Simulation summary

formula, symmetry, functional, remark, result
CaMg8Ag4 intermetallic, I4/mmm, r²SCAN, -, L* value 90; a* value 1; yellowness (b*) 6; C* 6
ScPd4CuGa2, P4/mmm, r²SCAN, -, free-carrier plasma frequency 5.32 eV; rms Fermi velocity ⟨v_F²⟩^(1/2) 5.85 ×10⁵ m/s; ρ0λ product 10.7 ×10⁻¹⁶ Ω m²; lowest plasma frequency ωp 4.20 eV; largest principal value of ωp 5.80 eV; resistivity–mean free path product along the best axis 9.11 ×10⁻¹⁶ Ω m²
La6Ge2NS, P2_1/c, r2SCAN+rVV10, -, mean La Bader volume 27.1 Å3; mean Ge Bader volume 36.0 Å3; mean N Bader volume 16.0 Å3; mean S Bader volume 26.7 Å3
Ca2TeBr2, P-3m1, r2SCAN+rVV10 shifted to the HSE06 gap, -, direct optical absorption onset E_onset at 1 μm⁻¹ 4.08 eV; computed blueshift of the absorption onset from the bandgap 0.68 eV; direct optical absorption onset E_onset at 10 μm⁻¹ 4.15 eV; absorption coefficient at 589 nm from direct transitions 0.00 per μm; ideal solar cell efficiency for a 0.5 μm thick absorber with direct absorption only 0.0 %
La2SiCl2, P-3m1, r2SCAN+rVV10, -, Vzz at the Cl nucleus -0.79 ×10²¹ V/m²; η of the EFG at Cl 0.00; magnitude of e²qQ/h at the Cl site 1.57 MHz; highest ν_NQR(Cl) 0.784 MHz
Mg6CuIn intermetallic, I4/mmm, r²SCAN, "metallic, and in good metals electrons carry most of the heat", Pugh's ductility index (B/G) 2.67; speed of sound (longitudinal) 4.63 km/s; vt 2.31 km/s; average speed of sound 2.59 km/s; Debye temperature θD 281 K; theoretical minimum κL 0.68 W m⁻¹ K⁻¹
CuUF6, P-1, HSE, -, computed smallest direct gap 2.07 eV
L12 Pt3Zn, Pm-3m, r²SCAN, -, volume-normalized absorption cross section of a small nanosphere in water (400–700 nm) 14 μm²/μm³; volume-normalized absorption cross section of a small nanosphere in water (700–1350 nm) 3.9 μm²/μm³
Au6In intermetallic, R-3, r²SCAN, -, density 16.9 g/cm3
Co2Ru2Ir5 intermetallic, P-1, r²SCAN, -, computed electronic band gap Eg with SOC included 0.00 eV
Y2CoGaC (yttrium cobalt gallium carbide), P4/mmm, r²SCAN, -, reflectance (λ = 450 nm) 52 %; reflectance (λ = 550 nm) 53 %; reflectance (λ = 633 nm) 52 %; reflectance (λ = 650 nm) 52 %
FePd3Cu2 intermetallic, Cmmm, r²SCAN, -, distance between the nearest iron and palladium atoms 2.56 angstrom; distance between the nearest palladium and copper atoms 2.58 angstrom